Simulation summary

Q: What does HSE give for Cr on Hf's site in HfZrO4 (Pc) (polar orthorhombic phase, Hf and Zr in alternate (001) planes, charge -1, spin 3/2, about C1 symmetry, nucleus: O with 1 Cr at 2.05 Å, 1 Zr at 2.12 Å and 1 Hf at 2.13 Å, 2.05 Å from the atom with the most spin)?
A: The isotropic part of the ¹⁷O hyperfine tensor is 3.22 MHz, the A_dip(¹⁷O) (A∥ = A_iso + 2A_dip) is 1.33 MHz, the integrated spin magnetization in the atom's Voronoi volume is 0.015 electrons, the s-orbital spin population in the atom's PAW sphere is -0.001 electrons and the site-projected net spin of p character (PAW sphere) is -0.005 electrons.

Q: What does PBEsol on HSE06 geometries give for the silicon-lanthanum pair (Si_Al–La_Al) in α-aluminum oxide (#167) (charge 0, spin 1/2, about C1 symmetry, nucleus: O with 2 Al at 1.71 to 1.80 Å and 1 La at 2.09 Å, 2.35 Å from the atom with the most spin) (remark: this charge is never the stable one)?
A: The isotropic part of the ¹⁷O hyperfine tensor is -90.3 MHz, the A_dip(¹⁷O) (A∥ = A_iso + 2A_dip) is -13.4 MHz, the oxygen-17 quadrupole coupling constant (QCC) is 3.03 MHz and the integrated spin magnetization in the atom's Voronoi volume is 0.106 electrons.

Q: What does r²SCAN on HSE06 geometries give for the niobium-chlorine pair (Nb_Zr–Cl_O) in monoclinic zirconium dioxide (#14) (charge -1, spin 1/2, on the O site with 3 Zr at a mean 2.09 Å, about C1 symmetry, nucleus: O with 3 Zr at 2.12 to 2.18 Å and 1 Nb at 2.20 Å, 2.2 Å from the atom with the most spin) (remark: in a test radical the isotropic part was over 25% off the all-electron value)?
A: The isotropic part of the ¹⁷O hyperfine tensor is -4.80 MHz and the A_dip(¹⁷O) (A∥ = A_iso + 2A_dip) is -4.85 MHz.

Task: estimate the HSE result for vanadium (V, which isn't a vacancy) on Hf's site in monoclinic HfO2 (P21/c) (charge -1, spin 1, about C1 symmetry, nucleus: O with 3 Hf at 2.12 to 2.22 Å and 1 V at 2.15 Å, 2.15 Å from the atom with the most spin).
Answer: isotropic part of the ¹⁷O hyperfine tensor 1.77 MHz, A_dip(¹⁷O) (A∥ = A_iso + 2A_dip) -1.18 MHz, oxygen-17 quadrupole coupling constant (QCC) -0.91 MHz, EFG asymmetry (Vxx − Vyy)/Vzz 0.64, integrated spin magnetization in the atom's Voronoi volume 0.011 electrons and s-orbital spin population in the atom's PAW sphere -0.001 electrons

Task: estimate the DD-PBE0 on HSE06 geometries result for the lithium-copper pair (Li_Zn–Cu_Zn) in zinc(II) oxide (charge -1, spin 1/2, about Cs symmetry, nucleus: O with 3 Zn at 1.95 to 1.96 Å and 1 Cu at 2.00 Å, 2.0 Å from the atom with the most spin).
Answer: isotropic part of the ¹⁷O hyperfine tensor -1.24 MHz, A_dip(¹⁷O) (A∥ = A_iso + 2A_dip) -3.65 MHz and integrated spin magnetization in the atom's Voronoi volume 0.018 electrons

Q: What does HSE give for the oxygen-sulfur pair (O_i–S_O) in alpha-quartz silicon dioxide (charge -1, spin 1/2, about C1 symmetry, nucleus: O with 2 Si at 1.60 to 1.64 Å, 3.03 Å from the atom with the most spin) (remark: this charge is never the stable one)?
A: The isotropic part of the ¹⁷O hyperfine tensor is -2.12 MHz, the A_dip(¹⁷O) (A∥ = A_iso + 2A_dip) is -1.51 MHz, the oxygen-17 quadrupole coupling constant (QCC) is -5.77 MHz, the EFG asymmetry (Vxx − Vyy)/Vzz is 0.23, the integrated spin magnetization in the atom's Voronoi volume is 0.010 electrons and the site-projected net spin of p character (PAW sphere) is 0.006 electrons.

Task: estimate the r²SCAN on HSE06 geometries result for N on O's site next to Zn on Ga's site in beta-Ga2O3 (C2/m) (charge +2, spin 1, on the Ga site with 4 O at a mean 1.84 Å and the O site with 3 Ga at a mean 1.91 Å, about C1 symmetry, nucleus: O with 3 Ga at 1.85 to 1.94 Å, 2.68 Å from the atom with the most spin) (remark: the ground state is unsure; in a test radical the isotropic part was over 25% off the all-electron value).
Answer: isotropic part of the ¹⁷O hyperfine tensor -5.00 MHz and A_dip(¹⁷O) (A∥ = A_iso + 2A_dip) -2.82 MHz

Task: estimate the DD-PBE0 on HSE06 geometries result for N on O's site next to P on Si's site in HfSiO4 (I41/amd) (charge -1, spin 1/2, about C1 symmetry, nucleus: O with 1 P at 1.55 Å and 2 Hf at 2.24 Å, 2.24 Å from the atom with the most spin) (remark: this charge is never the stable one).
Answer: isotropic part of the ¹⁷O hyperfine tensor 7.70 MHz, A_dip(¹⁷O) (A∥ = A_iso + 2A_dip) -1.17 MHz, oxygen-17 quadrupole coupling constant (QCC) -5.30 MHz and integrated spin magnetization in the atom's Voronoi volume 0.045 electrons

Task: estimate the PBEsol on HSE06 geometries result for the zirconium-calcium pair (Zr_Y–Ca_Y) in cubic yttria (charge -1, spin 1/2, on the Y site with 6 O at a mean 2.28 Å and the Y site with 6 O at a mean 2.28 Å, about C1 symmetry, nucleus: O with 1 Zr at 2.17 Å, 2 Y at 2.26 to 2.35 Å and 1 Ca at 2.44 Å, 2.17 Å from the atom with the most spin).
Answer: isotropic part of the ¹⁷O hyperfine tensor -15.3 MHz, A_dip(¹⁷O) (A∥ = A_iso + 2A_dip) -1.75 MHz, oxygen-17 quadrupole coupling constant (QCC) -1.32 MHz and integrated spin magnetization in the atom's Voronoi volume 0.015 electrons

Task: estimate the DD-PBE0 on HSE06 geometries result for the silicon-aluminum pair (Si_Ge–Al_Ge) in quartz-type germania (charge 0, spin 1/2, about C1 symmetry, nucleus: O with 1 Si at 1.60 Å and 1 Al at 1.70 Å, 2.72 Å from the atom with the most spin) (remark: HSE06, which gave the structure, may spread the hole too far).
Answer: isotropic part of the ¹⁷O hyperfine tensor -1.78 MHz, A_dip(¹⁷O) (A∥ = A_iso + 2A_dip) -4.86 MHz, oxygen-17 quadrupole coupling constant (QCC) -3.96 MHz and integrated spin magnetization in the atom's Voronoi volume 0.025 electrons